DFT results

## Bi4Sb4SeS3Te8, sheet
DFT (PBEsol) results
remark: doubtful
electron affinity (EA): 4.12 eV

## rhombohedral Ga2S3 (R-3), (11-20)-oriented surface, 6.2 Å slab
DFT (PBEsol) results
remark: doubtful: the cells may differ in a second way, such as a distortion that only some of them made, so their differences needn't come from the stated change
electron affinity (EA): 3.90 eV

## PbSb2O6-type CaSb2O6 (P-31m), (11-20) surface, 5.3 Å film
DFT (r2SCAN) results
electron affinity (EA): 4.33 eV

## monoclinic MoSSe (Pm), nanosheet, 2-layer slab
PBE+D3(BJ) results
remark: doubtful
electron affinity (EA): 4.32 eV

## In2GaAs3 (P3m1), (11-20) surface, 4.2 Å film
DFT (PBEsol) results
electron affinity (EA): 3.66 eV

## AlP, nanosheet
hybrid DFT (HSE06) results
electron affinity (EA): 2.62 eV

## rock-salt PbSe, (001)-oriented surface, 12.2 Å slab
DFT (PBEsol) results
electron affinity (EA): 3.61 eV
measured: PbSe (Fm-3m): electron affinity = 4.2 eV

## α-Li2O, (110)-oriented surface, 14.7 Å slab
DFT (PBE) results
electron affinity (EA): 1.43 eV

## rhombohedral AlH3 (R-3c), (11-20)-oriented surface, 6.7 Å slab
revPBE+D3(BJ) results
electron affinity (EA): 4.28 eV

## diamond cubic Si (Fd-3m), (001) surface, 5.4 Å film, hydrogen-capped
DFT (r2SCAN) results
electron affinity (EA): 3.31 eV

## trigonal MgZn3S2Se2 (P3m1), (11-20)-oriented surface, 3.9 Å slab
DFT (PBEsol) results
electron affinity (EA): 3.26 eV

## rhombohedral AlBN2 (R3m), (11-20)-oriented surface, 8.5 Å slab
rev-vdW-DF2 results
electron affinity (EA): 2.77 eV

## trigonal SnO2 (P3221), (0001)-oriented surface, 8.5 Å slab
HSE06@PBE results
electron affinity (EA): 5.62 eV
measured: SnO2 (rutile, P42/mnm): electron affinity = 4.5 eV (approximate, from conduction band minimum versus vacuum)

## ZrSiN2F2, (010) slab, film thickness ~7 Å, plane indexed on the ordered lattice
DFT (r2SCAN) results
electron affinity (EA): 3.00 eV

## TiO2(B), (110)-oriented surface, 10.7 Å slab
DFT (PBE) results
electron affinity (EA): 4.41 eV
measured: TiO2 (phase not stated): electron affinity = 4.8 eV (single crystal, (110) face, derived from measured work function minus bulk Fermi level depth, UPS and conductivity)

## cubic Cs2SeBr6 (Fm-3m), (111)-oriented surface, 12.3 Å slab
DFT (PBEsol) results
electron affinity (EA): 4.22 eV

## P-AuBr, nanosheet, 3-layer slab
HSE06@PBE results
electron affinity (EA): 3.33 eV

## monoclinic LuGaO3 (C2/m), (001)-oriented surface, 17.9 Å slab
DFT (PBEsol) results
electron affinity (EA): 4.76 eV

## GaP, (110)-oriented surface, 7.8 Å slab
DFT (PBEsol) results
electron affinity (EA): 4.18 eV
measured: electron affinity = 3.45 eV (single crystal, (110) face, cleaved surface, approximate preliminary value, photoemission)

## HfZr3O8 (Immm), (010) surface, 10.4 Å film
DFT (PBE) results
electron affinity (EA): 4.35 eV

## orthorhombic NaGe2N3 (Cmc21), (110)-oriented surface, 10.1 Å slab
DFT (PBE) results
electron affinity (EA): 2.79 eV

## trigonal CSi3 (P3m1), (11-20)-oriented surface, 6.8 Å slab
PBE+D3(BJ) results
electron affinity (EA): 4.50 eV

## monoclinic TaVO5 (P21/m), nanosheet, 1-layer slab
hybrid DFT (HSE06) results
electron affinity (EA): 6.29 eV

## tetragonal K2PtH4 (I4/mmm), (100)-oriented surface, 8.5 Å slab
DFT (LDA) results
electron affinity (EA): 2.47 eV

## wurtzite InAs (P63mc), (11-20) surface, 8.7 Å film
DFT (PBE) results
electron affinity (EA): 4.08 eV
measured: InAs (F-43m): electron affinity = 4.9 eV (300 K)

## InN, (11-20)-oriented surface, 3.5 Å slab
PBE+D4 results
electron affinity (EA): 4.36 eV
measured: InN (P63mc): electron affinity = 5.8 eV (approximate value)

## SrBaH4 (P4/mmm), (101) surface, 3.5 Å film
DFT (PBE) results
electron affinity (EA): 1.89 eV

## 4H-GaSe, nanosheet, 3-layer slab
PBE+D3(BJ) results
electron affinity (EA): 4.06 eV
measured: GaSe (phase not stated): electron affinity = 3.35 eV

## rhombohedral WSiC2 (R3m), (11-20)-oriented surface, 6.2 Å slab
DFT (PBEsol) results
electron affinity (EA): 4.71 eV

## Sc4Sb4Se8TeS3, nanosheet
DFT (LDA) results
remark: doubtful
electron affinity (EA): 3.90 eV

## zinc-blende InBi, (110)-oriented surface, 4.8 Å slab
RPBE results
electron affinity (EA): 3.53 eV

## trigonal PtS2 (P-3m1), nanosheet, 3-layer slab
DFT (r2SCAN) results
electron affinity (EA): 4.91 eV